[hybrid DFT (HSE06)] Rh2PtCu2Al3 in Cmm2 (remark: doubtful: the k-mesh, or the interpolation on it, may be too coarse): density of states within about 0.2 eV of the Fermi level = 0.274 states/eV per atom
[WC] rubidium cadmium fluoride Rb2CdF4 in I4/mmm, (001)-plane biaxial strain: +0.8%: computed smallest direct gap = 4.789 eV